Calculated properties

DFT-HSE06 gives a defect pair of a carbon substitutional on boron and a magnesium substitutional on boron in zinc-blende boron nitride (global-minimum configuration found for each charge state) (remark: a charge isn't stable at this strain; not checked against measurements) a defect level (0/-2) above E_v with -2% biaxial strain in the (001) plane, in the energetically preferred orientation of 5.685 eV.